DFT results

| Crystal | Symmetry | System | Functional | Remark | Eem for electron capture at q = 0 (vertical, if radiative) [eV] | Optical ionization energy (vertical) for electron detrapping from charge -1 [eV] | Vertical emission energy for radiative hole capture at charge state -1 [eV] | E_abs for hole photoemission to the valence band from q = 0 (vertical) [eV] |
|---|---|---|---|---|---|---|---|---|
| IGZO | P2/m, no. 10 | oxygen–indium divacancy, ordered cations, In-site coordination 6 O (2.19 Å mean) and O-site coordination 3 In + 1 Zn (2.12 Å mean), magnetic moment 1 μB at charge 0 and 0 μB at charge -1 | DD-r2SCAN | such values missed their lab check | 1.00 | 3.47 | 0.62 | 3.08 |